Compound & Symmetry & System & Theory & Remark & Result \\
\hline
hexagonal La2O3 & P-3m1 & Cu on La's site, charge -1, spin 1/2, about Cs symmetry, nucleus: O with 1 Cu at 1.93 Å and 3 La at 2.37 to 2.49 Å, 1.93 Å from the atom with the most spin, mean of 2 alike & HSE06 & - & spin-up minus spin-down p occupation in the atom's PAW sphere 0.054 electrons \\
tetragonal (P42/nmc) ZrO2 with Y on 6.25% of the cation sites and Cl on 3.12% of the anion sites & - & stress-free, one quasi-random Zr30Y2O62Cl2 cell & LDA & the same calculation in r2SCAN+rVV10 missed its lab check; linear only in small fields & direction-averaged clamped-strain static permittivity 48.9; minimum principal static dielectric constant (clamped, constant strain) 20.7; intermediate principal static κ at fixed strain 52.0; largest principal static dielectric constant at fixed strain 74.1 \\